Computed values

hybrid DFT (HSE06) gives an aluminum-on-arsenic substitution in alpha-As₂Se₃ (4e Wyckoff site, 3 Se neighbours, mean distance 2.42 Å) a d_min(Al–Se), q = 0 of 2.36 angstrom, a displacement of Al from the lattice site in charge state 0 of 0.53 angstrom, a d_min(Al–Se), q = -2 of 2.37 angstrom and a displacement of Al from the lattice site in charge state -2 of 0.25 angstrom. hybrid DFT (HSE06) predicts that an aluminum interstitial in orthorhombic GeSe (remark: this charge state isn't settled) has a d_min(Al–Se), q = +3 of 2.38 angstrom and a d_min(Al–Se), q = +1 of 2.43 angstrom. DD-RSH-CAM predicts that an aluminum interstitial in wurtzite CdSe (remark: the guest may have taken a host atom's site; this charge state isn't settled) has a d_min(Al–Se), q = +3 of 2.38 angstrom and a d_min(Al–Se), q = +1 of 2.41 angstrom. DD-RSH-CAM gives interstitial Al in gamma-InSe (R3m) (remark: the guest may have taken a host atom's site) a d_min(Al–Se), q = +1 of 2.41 angstrom.